First-principles data

At the PET-MAD-S 1.6+D3(BJ) (machine-learned potential) level, a neutral W vacancy in WSSe (Pnma) (24-atom cell, from the pure elements) shows an E_form of 4.7 eV. According to r2SCAN meta-GGA, Li₄Bi₄SeS₃ (#8) has an average distance d_avg from S to the 5 nearest atoms of 2.513 angstrom and an average distance d_avg from Se to the 5 nearest atoms of 2.614 angstrom. According to mBEEF, the (100) surface of YCuOSe (P4/nmm) (5.8 Å film) (remark: doubtful: it includes the strain energy of another functional's geometry) has a surface energy σ of 0.9 J m⁻². According to r2SCAN meta-GGA, Co3PdNi2 (P-6m2) has a formation energy of 0.1 eV/atom. According to HISS, Rb₂PdF₃Cl (110) (#38) (5.3 Å thick layer) has a calculated minimum vertical band gap of 4.787 eV. At the vdW-DF level, the (11-20) surface of YGaN2 (P3m1) (7.0 Å film) shows a CBM depth below vacuum of 2.0 eV. According to r2SCAN meta-GGA, UAg₂Tl₂Se₄ (010) (#12) (4.2 Å thick layer) has a CBM depth below vacuum of 4.5 eV. According to r2SCAN meta-GGA, InGa3Al2N6 (C222) has an a of 4.539 angstrom, a lattice parameter b of 13.61 angstrom and a unit-cell parameter c of 4.536 angstrom. At the rVV10 level, MnPtSe4 (C2/m) (remark: not the ground state; doubtful: the moment doesn't fit the electron count, so bands are partly filled on this k-mesh) shows a maximum local spin moment of 2.967 μ_B. According to r2SCAN meta-GGA, a neutral He interstitial in Cd4Al6O12S (I-43m) (46-atom cell, from the pure elements) has an E_form of 0.4 eV. At the r2SCAN+D3(BJ) level, HgAsP (#156) shows an a of 3.410 angstrom and a unit-cell parameter c of 7.441 angstrom. At the r2SCAN+D3(BJ)-ATM level, bismuth orthoniobate (010) (#15) (16.8 Å thick layer) shows an E_vac − E_VBM of 7.6 eV.